Calculated properties

Q: What does AM05 give for Mg3ZnO4 [R-3m]?
A: The calculated bandgap energy is 3.33 eV.

Q: What does rSCAN give for Sr2TeSe [P4/mmm]?
A: The calculated bandgap energy is 2.23 eV.

Q: What does HSE06@PBE give for the (11-20) surface of alpha-GeTe [R3m] (8.4 Å film)?
A: The calculated bandgap energy is 1.05 eV.
Experimentally, bulk GeTe (R3m) has an optical gap of 0.8 eV (crystalline, approximate absorption edge, probably Burstein-shifted above the true gap).

Task: estimate the RPBE result for WPN [P3m1, trigonal].
Answer: calculated bandgap energy 0.54 eV

Task: estimate the RPBE result for SnGeSi2O8 [C2].
Answer: calculated bandgap energy 3.53 eV

Task: estimate the DFT (r2SCAN) result for GeSiO4 [C2, monoclinic].
Answer: calculated bandgap energy 4.76 eV

Task: estimate the PBE0 result for Sn3Si5 [P1, triclinic].
Answer: calculated bandgap energy 1.44 eV

Q: What does HSE06@PBE give for the (0001) surface of hexagonal Rb3Sb [P63/mmc] (22.3 Å film)?
A: The calculated bandgap energy is 0.71 eV.
When Rb3Sb (cubic) is measured, the band gap is 1.0 eV (p-type).

Q: What does PBE0 give for K4PbI6 [Pbam]?
A: The calculated bandgap energy is 4.60 eV.

Task: estimate the DFT (PBE) result for the (11-20) surface of ScAlN2 [P3m1] (6.7 Å film).
Answer: calculated bandgap energy 2.20 eV

Q: What does hybrid DFT (HSE06) give for a sheet of Sb4AsTe4Br [Cm] (2 layers)?
A: The calculated bandgap energy is 0.49 eV.

Task: estimate the DFT (PBEsol) result for Ti2TaPd3Si3 [Amm2, orthorhombic].
Answer: calculated bandgap energy 0.00 eV

Q: What does rSCAN give for zinc-blende CdTe [F-43m]?
A: The calculated bandgap energy is 1.31 eV.
In the lab, CdTe (F-43m) shows a band gap of 1.44 eV (298 K).

Q: What does PBE0@PBE give for the (010) surface of In3Al2GaP3As3 [Cm] (12.3 Å film)?
A: The calculated bandgap energy is 2.42 eV.

Q: What does PBEsol+D3(BJ) give for a two-dimensional (2D) nanosheet of BiSbTe3 [R3m, rhombohedral] (3 layers thick)?
A: The calculated bandgap energy is 0.31 eV.

Task: estimate the DFT (PBEsol) result for B3 BeSe.
Answer: calculated bandgap energy 3.49 eV
When BeSe (F-43m) is measured, the band gap is 4.3 eV (adamantine, 300 K).